{"formula": "TiWPtCu", "sg": "Pmmm", "xc": "WC", "near-Fermi-level density of states (DOS, window half-width ≈ 0.2 eV) [states/eV per atom]": 0.768, "average electron speed at the Fermi level [10⁵ m/s]": 4.100}
{"formula": "VWS2Te2", "sg": "P3m1, #156", "case": "fixed NbWS2Te2 cell", "xc": "r2SCAN+rVV10", "near-Fermi-level density of states (DOS, window half-width ≈ 0.2 eV) [states/eV per atom]": 0.145, "spin polarization around the Fermi energy [%]": 64.74, "highest spin moment of any atom [μ_B]": 1.088}
{"formula": "HfRh2Cu", "sg": "P4/mmm, #123", "xc": "DFT-PBEsol", "near-Fermi-level density of states (DOS, window half-width ≈ 0.2 eV) [states/eV per atom]": 0.870, "average electron speed at the Fermi level [10⁵ m/s]": 2.917, "G_H [GPa]": 95.01, "polycrystalline Young's modulus (Hill) [GPa]": 248.5, "C11 [GPa]": 307.1, "C12 [GPa]": 147.5}
{"formula": "Ti2Mo2N3", "sg": "C2/m, #12", "xc": "DFT-PBEsol", "near-Fermi-level density of states (DOS, window half-width ≈ 0.2 eV) [states/eV per atom]": 0.490, "G_H [GPa]": 130.8, "polycrystalline Young's modulus (Hill) [GPa]": 330.3, "Poisson's ratio (Hill)": 0.262, "polycrystalline longitudinal sound velocity [km/s]": 7.413, "polycrystalline transverse sound velocity [km/s]": 4.208}
{"formula": "Zr2N", "sg": "R-3m, #166", "xc": "DFT (LDA)", "near-Fermi-level density of states (DOS, window half-width ≈ 0.2 eV) [states/eV per atom]": 0.661, "average electron speed at the Fermi level [10⁵ m/s]": 4.144}
{"formula": "Zr2CuAs4", "sg": "P-4m2, #115", "xc": "TASK", "near-Fermi-level density of states (DOS, window half-width ≈ 0.2 eV) [states/eV per atom]": 0.175}
{"formula": "IrPt3", "sg": "P4/mmm", "xc": "hybrid DFT (HSE06)", "remark": "doubtful", "near-Fermi-level density of states (DOS, window half-width ≈ 0.2 eV) [states/eV per atom]": 0.874}
{"formula": "PdAuSb2", "sg": "P-3m1, #164", "xc": "DFT (r2SCAN)", "near-Fermi-level density of states (DOS, window half-width ≈ 0.2 eV) [states/eV per atom]": 0.380, "average electron speed at the Fermi level [10⁵ m/s]": 7.758, "polarization-averaged intraband plasma energy [eV]": 6.327, "unscreened plasma energy in the basal plane [eV]": 6.643, "Drude ħω_p (c-axis component) [eV]": 5.642, "direction-averaged resistivity scaling figure of merit (ρ_0λ) [10⁻¹⁶ Ω m²]": 12.17}
{"formula": "Mg2Pb3", "sg": "R-3m, #166", "case": "shear strain of +2.4% between the [0001] and [11-20] directions", "xc": "DFT (r2SCAN)", "near-Fermi-level density of states (DOS, window half-width ≈ 0.2 eV) [states/eV per atom]": 0.457, "ΔE vs. the undeformed cell [meV/atom]": -1.268, "σ_shear [GPa]": -0.330}
{"formula": "LaYGaSi", "sg": "F-43m, #216", "xc": "DFT (LDA)", "near-Fermi-level density of states (DOS, window half-width ≈ 0.2 eV) [states/eV per atom]": 0.725, "average electron speed at the Fermi level [10⁵ m/s]": 4.276}
{"formula": "TiVC2", "sg": "P6_3/mmc, #194", "xc": "MGGAC", "near-Fermi-level density of states (DOS, window half-width ≈ 0.2 eV) [states/eV per atom]": 0.635}
{"formula": "Ti4AuAsN2", "sg": "P-6m2", "xc": "DFT (r2SCAN)", "near-Fermi-level density of states (DOS, window half-width ≈ 0.2 eV) [states/eV per atom]": 0.429}
{"formula": "antiperovskite Sc3InN", "sg": "Pm-3m", "case": "-3.6% uniaxial strain along [110]", "xc": "OFR2", "near-Fermi-level density of states (DOS, window half-width ≈ 0.2 eV) [states/eV per atom]": 0.463, "ΔE vs. the undeformed cell [meV/atom]": 16.23, "uniaxial stress (tension positive) [GPa]": -8.474}
{"formula": "Mo2Sn3Sb", "sg": "Fmm2, #42", "xc": "LDA (VWN)", "near-Fermi-level density of states (DOS, window half-width ≈ 0.2 eV) [states/eV per atom]": 0.525}
{"formula": "Ba2RuRhSn2", "sg": "P-4m2", "case": "on the lattice of Ba2RuRhGe2", "xc": "AM05+SOC", "near-Fermi-level density of states (DOS, window half-width ≈ 0.2 eV) [states/eV per atom]": 0.853}
{"formula": "Ge6SiC", "sg": "P3m1, #156", "case": "(0001)-plane biaxial strain: +0.75%", "xc": "DFT (r2SCAN)", "near-Fermi-level density of states (DOS, window half-width ≈ 0.2 eV) [states/eV per atom]": 0.058, "ΔE vs. the undeformed cell [meV/atom]": 1.356, "average in-plane stress (tensile positive) [GPa]": 1.446}
{"formula": "InTe-II", "case": "(111)-plane biaxial strain: -2.4%", "xc": "rSCAN", "near-Fermi-level density of states (DOS, window half-width ≈ 0.2 eV) [states/eV per atom]": 0.460, "average electron speed at the Fermi level [10⁵ m/s]": 9.750, "ΔE vs. the undeformed cell [meV/atom]": 7.158, "average in-plane stress (tensile positive) [GPa]": -1.726}
{"formula": "Nb2TaVC4", "sg": "R-3m", "xc": "SG4", "near-Fermi-level density of states (DOS, window half-width ≈ 0.2 eV) [states/eV per atom]": 0.404}
{"formula": "MgHf3N4", "sg": "Pm-3m, #221", "xc": "hybrid DFT (HSE06)", "near-Fermi-level density of states (DOS, window half-width ≈ 0.2 eV) [states/eV per atom]": 0.126}
{"formula": "MgHf2C", "sg": "R3m, #160", "xc": "optB86b-vdW", "near-Fermi-level density of states (DOS, window half-width ≈ 0.2 eV) [states/eV per atom]": 0.641, "average electron speed at the Fermi level [10⁵ m/s]": 3.328}
{"formula": "Sc3As2Se", "sg": "Immm", "xc": "AM05", "near-Fermi-level density of states (DOS, window half-width ≈ 0.2 eV) [states/eV per atom]": 0.308}
{"formula": "Mg4AuCu", "sg": "I422, #97", "xc": "hybrid DFT (HSE06)", "near-Fermi-level density of states (DOS, window half-width ≈ 0.2 eV) [states/eV per atom]": 0.312}
{"formula": "W", "sg": "P6/mmm, #191", "xc": "hybrid DFT (HSE06)", "near-Fermi-level density of states (DOS, window half-width ≈ 0.2 eV) [states/eV per atom]": 1.179, "average electron speed at the Fermi level [10⁵ m/s]": 3.462}
{"formula": "FeNbF6", "sg": "Fm-3m, #225", "xc": "HLE17", "near-Fermi-level density of states (DOS, window half-width ≈ 0.2 eV) [states/eV per atom]": 0.759, "spin polarization around the Fermi energy [%]": -100, "highest spin moment of any atom [μ_B]": 3.771}
{"formula": "LaPtSn", "sg": "P-6m2", "case": "-1.2% biaxial strain in the (11-20) plane", "xc": "WC", "near-Fermi-level density of states (DOS, window half-width ≈ 0.2 eV) [states/eV per atom]": 0.525, "average electron speed at the Fermi level [10⁵ m/s]": 4.294}
{"formula": "Mn3Ge", "sg": "I4/mmm", "experimental value": "ordered moment 1.9 μB (D0_22, for Mn, 298 K, composition Mn3.4Ge, site II)", "xc": "DFT (LDA)", "remark": "not the ground state", "near-Fermi-level density of states (DOS, window half-width ≈ 0.2 eV) [states/eV per atom]": 1.109, "average electron speed at the Fermi level [10⁵ m/s]": 2.147, "spin polarization around the Fermi energy [%]": 8.85, "highest spin moment of any atom [μ_B]": 1.474}
{"formula": "Au", "sg": "Im-3m", "xc": "vdW-DF3-opt2", "near-Fermi-level density of states (DOS, window half-width ≈ 0.2 eV) [states/eV per atom]": 0.282, "average electron speed at the Fermi level [10⁵ m/s]": 14.01, "energy relative to fcc [meV/atom]": 21.62}
{"formula": "TaMoCo2", "sg": "Cmmm", "xc": "DFT (r2SCAN)", "near-Fermi-level density of states (DOS, window half-width ≈ 0.2 eV) [states/eV per atom]": 0.877, "average electron speed at the Fermi level [10⁵ m/s]": 4.189, "G_H [GPa]": 80.97, "polycrystalline Young's modulus (Hill) [GPa]": 219.7, "Poisson's ratio (Hill)": 0.357, "polycrystalline longitudinal sound velocity [km/s]": 5.427}
{"formula": "TaMo2Si2C5", "sg": "P3m1, #156", "xc": "hybrid DFT (HSE06)", "remark": "doubtful: the k-mesh, or the interpolation on it, may be too coarse", "near-Fermi-level density of states (DOS, window half-width ≈ 0.2 eV) [states/eV per atom]": 0.242}
{"formula": "La4Sc", "sg": "I4/m, #87", "xc": "DFT (r2SCAN)", "near-Fermi-level density of states (DOS, window half-width ≈ 0.2 eV) [states/eV per atom]": 1.488, "polarization-averaged intraband plasma energy [eV]": 3.286, "unscreened plasma energy in the basal plane [eV]": 3.073, "Drude ħω_p (c-axis component) [eV]": 3.674, "direction-averaged resistivity scaling figure of merit (ρ_0λ) [10⁻¹⁶ Ω m²]": 15.70, "product of resistivity and electron mean free path in the ab plane [10⁻¹⁶ Ω m²]": 18.44}
{"formula": "InCu", "sg": "P6_3/mmc, #194", "xc": "AM05", "near-Fermi-level density of states (DOS, window half-width ≈ 0.2 eV) [states/eV per atom]": 0.438, "average electron speed at the Fermi level [10⁵ m/s]": 10.41}
{"formula": "TiMn2Ga", "sg": "Fm-3m, #225", "xc": "DFT (LDA)", "near-Fermi-level density of states (DOS, window half-width ≈ 0.2 eV) [states/eV per atom]": 0.629, "average electron speed at the Fermi level [10⁵ m/s]": 1.986, "spin polarization around the Fermi energy [%]": -80.28, "highest spin moment of any atom [μ_B]": 1.596}